Rh2S3 in Pbcn, (010) surface, 6.0 Å film | r²SCAN | electron work function 5.53 eV
YHf5N6 in C2/m, (010) surface, 14.5 Å film | PBEsol | electron work function 3.35 eV
TaSi₂C₃ in #119, (100) slab, 9.5 Å film | r²SCAN | electron work function 4.31 eV
Zr₃C₂O in #12, (010) slab, 14.7 Å film | HSE06 | electron work function 2.49 eV
Hf2TiS6, neutral Ti vacancy in a sheet, 36-atom cell | r²SCAN (remark: doubtful) | electron work function 6.78 eV
Zr3ZnN in Cmcm, (110) surface, 12.7 Å film | r²SCAN | electron work function 3.23 eV
Pd2NiF8 in C2/m, (100) surface, 8.9 Å film | r²SCAN (remark: not the ground state) | electron work function 6.95 eV
CoAu₂AgIn in #156, (11-20) slab, 6.5 Å film | HISS (remark: doubtful: the cells may differ in a second way, such as a distortion that only some of them made, so their differences needn't come from the stated change) | electron work function 4.37 eV